Simulation summary

Compound	Space group	System	Method	Result
Ti2CN	P4/mmm	+3% biaxial strain in the (001) plane	PBE	density of states at the Fermi energy 0.348 states/eV per atom; average vF 5.634 10⁵ m/s; strain-induced change in total energy 31.54 meV atom⁻¹; avg. in-plane stress (+ = tension) 15.47 GPa
Mo1 Nb1 S2 Se2	P3m1	-	rev-vdW-DF2	electronic density of states near the Fermi level (within about 0.2 eV) 0.476 states/eV per atom